DFT results

Q: What does r2SCAN+rVV10 give for the (001) monoclinic Fe₂Ir surface in No. 12 (17.5 Å film)?
A: The surface energy is 3.01 J/m².

Q: What does MACE-MPA-0 (machine-learned potential) give for the (010) orthorhombic La₅CoAu₂ surface in No. 55 (12.4 Å film)?
A: The surface energy is 0.59 J/m².

Task: estimate the optPBE-vdW result for the (112̄0) hexagonal La₂Pd₂SiAs surface in No. 187 (10.7 Å film) (remark: doubtful: it includes the strain energy of another functional's geometry).
Answer: surface energy 1.29 J/m²

Q: What does r2SCAN meta-GGA give for the (001) orthorhombic LaRhSn₂ surface in No. 63 (9.2 Å film)?
A: The surface energy is 0.99 J/m².

Q: What does r2SCAN+rVV10 give for the (100) tetragonal BaMnCoP₂ surface in No. 119 (7.6 Å film) (remark: doubtful: it includes the strain energy of another functional's geometry)?
A: The surface energy is 1.12 J/m².

Task: estimate the HSE06 hybrid DFT result for the (100) orthorhombic CaAu₂Al surface in No. 62 (11.2 Å film) (remark: doubtful: it includes the strain energy of another functional's geometry).
Answer: surface energy 1.16 J/m²

Task: estimate the GAM result for the (110) surface of TmVO4 in I41/amd (5.0 Å film) (remark: doubtful: it includes the strain energy of another functional's geometry).
Answer: surface energy 0.52 J/m²

Task: estimate the DFT-LDA result for the (010) monoclinic AgBi₂Se₃Cl surface in No. 11 (4.1 Å film) (remark: doubtful: it includes the strain energy of another functional's geometry).
Answer: surface energy 0.38 J/m²